We ran WC on Ti6ZnSn in P4/mmm and found that its density of states within about 0.4 eV of the Fermi level is 1.266 states/eV per atom.

When neutral interstitial C in Ta2W3C5 in P-6m2 (40-atom simulation cell) is calculated with r2SCAN+D3(BJ)-ATM, the density of states within about 0.4 eV of the Fermi level is 0.305 states/eV per atom.

When Zr2V3Al in R-3m is calculated with HSE06, the density of states within about 0.4 eV of the Fermi level is 1.165 states/eV per atom.

We ran r2SCAN on As substituting for P in Zr5P2S4 in R-3m (1 in 6) and found that its density of states within about 0.4 eV of the Fermi level is 0.346 states/eV per atom.

We ran v2-sregTM on InB5P3As3 in Cm and found that its density of states within about 0.4 eV of the Fermi level is 0.114 states/eV per atom.

When a neutral Ga-on-Li antisite defect in Heusler LiIrGa2 (32-atom simulation cell) is calculated with SCAN, the density of states within about 0.4 eV of the Fermi level is 0.384 states/eV per atom.

When a neutral Y-on-Sc antisite in YScB4 in P6/mmm (24-atom cell) is calculated with HSE12s, the density of states within about 0.4 eV of the Fermi level is 0.243 states/eV per atom.

We ran rVV10 on a Sb-for-Se substitution (site 5 of 5) in Hf3TiSe5Te3 in P3m1 (5% Sb substitution) and found that its density of states within about 0.4 eV of the Fermi level is 0.330 states/eV per atom.